Q: What does r2SCAN+rVV10 give for the etch step *Hf + *OH + HF(g) + NH3(g) → *Hf-F + H2O(g) + NH3(g) (HF turning OH into H2O, with NH3 as the proton's relay) on hydroxyl-terminated monoclinic-phase HfO2(001) carrying 7.6 bridging OH groups per nm² (surface unit cell of 1.06 nm²) (remark: not checked against measurements; the product is barely a minimum)?
A: The reaction energy to the adsorbed products, referenced to the separated reactants, excluding desorption is -1.68 eV.

Task: estimate the r2SCAN ΔSCF on r2SCAN+rVV10 geometries result for a surface Si atom (bonded to 4 O, and to C of the adsorbate; 1.4 Å below the adsorbate-free surface's top heavy atom) beside intact adsorbed MgCp2 on amorphous SiO2 after drying, with 1.4 free OH/nm² and exposed, strained Si centers (at a coverage of 0.69/nm²) (remark: its lab check passed, but had no case like this; one small patch, and a learned potential made the glass; the surface is metastable, as it has a lower form; partly dissociated, with a bond stretched by over 18%; at best metastable, as a reacted form is lower).
Answer: Si 2p3/2 binding energy (referenced to the vacuum level of the adsorbate-free surface, calibrated to one measured line) 108.76 eV, binding energy offset of the silicon 2p3/2 photoemission peak from the substrate's own peak -0.05 eV, initial-state contribution to the substrate-referenced silicon 2p3/2 binding-energy shift 0.57 eV and Si 2p3/2 final-state shift vs. the substrate line -0.62 eV